With RPBE on rescaled r²SCAN geometries, we obtain for interstitial O in Nb4N3 (I4/mmm) (O takes a site of N and pushes that atom out, under 1 bar each of H2O and H2, if no compound forms) (remark: not checked against measurements; the lowest interstitial has a host atom off its site, which may take a high barrier to reach; in the undisturbed crystal it would dissolve less, bind to vacancies more strongly and perhaps move faster) a log₁₀ c_eq (dissolved O atoms per host atom, T = 100 °C) of -4.5, a log₁₀ c_eq (dissolved O atoms per host atom, T = 400 °C) of -3.3 and a log₁₀ c_eq (dissolved O atoms per host atom, T = 800 °C) of -2.6.